Calculated properties

Calculations on a (010) slab of monoclinic CdSnAsSb [Cc, no. 9] (d_slab = 13.4 Å) with r2SCAN+D3(BJ)-ATM yield an E_vac − E_CBM of 4.32 eV.
Calculations on a (110) slab of monoclinic GaTaO4 [C2/m, no. 12] (d_slab = 7.2 Å) with PBEsol yield an E_vac − E_VBM of 7.10 eV.
Calculations on Ga2TeSe2 [P1] with OFR2 yield a calculated energy gap of 1.30 eV.
With PBEsol, we obtain for Ga5PSb4 [Imm2] a G_VRH of 33.83 GPa, a VRH Young's modulus of 84.47 GPa, a Poisson's ratio (Voigt–Reuss–Hill average) of 0.248, a Vickers hardness (empirical model) of 5.108 GPa, a longitudinal wave velocity of the polycrystalline aggregate of 4.326 km s⁻¹ and a transverse elastic wave velocity in the polycrystal of 2.502 km s⁻¹.
Calculations on iridium incorporated on the cobalt sublattice in hexagonal Zr5CoSb3 [P6_3/mcm, no. 193] (1 out of 4) with HSEsol yield a density of electronic states g(E) within roughly 0.4 eV on either side of the Fermi level of 0.526 states/eV per atom.
Calculations on a (001) slab of orthorhombic Y2Pt [Pnma, no. 62] (d_slab = 17.4 Å) with PBEsol yield a surface energy of 1.09 J/m².
With PBEsol, we obtain for monoclinic Y2PbTe4 [C2/m, no. 12] a formation energy from the elements of -1.09 eV/atom.
Calculations on neutral antisite aluminum on the hafnium sublattice in tetragonal HfNi4Al3 [P4/mmm, no. 123] (32 atoms/cell) with AM05 yield a density of electronic states g(E) within roughly 0.4 eV on either side of the Fermi level of 0.504 states/eV per atom.
Calculations on a neutral titanium interstitial in cubic Hf3TiO8 [P-43m, no. 215] (24 atoms/cell) with r2SCAN yield a calculated largest eigenvalue gap in the neighborhood of the Fermi level of 2.766 eV and a calculated energy of the lowest unoccupied state relative to the highest occupied state of 0.801 eV.
With r2SCAN, we obtain for orthorhombic Sc4In3N7 [Imm2, no. 44] an a of 3.237 angstrom, a lattice parameter b of 4.584 angstrom and a unit-cell parameter c of 22.51 angstrom.
With r2SCAN, we obtain for a neutral copper interstitial in orthorhombic SrCu2Al3 [Cmcm, no. 63] (24 atoms/cell) a density of electronic states g(E) within roughly 0.4 eV on either side of the Fermi level of 0.213 states/eV per atom.
Calculations on trigonal Ti2Ta2AlC3 [P3m1, no. 156] with HSE03 yield an elastic modulus C33 of 384.1 GPa, an elastic modulus C44 of 174.1 GPa and a Poisson's ratio (Voigt–Reuss–Hill average) of 0.195.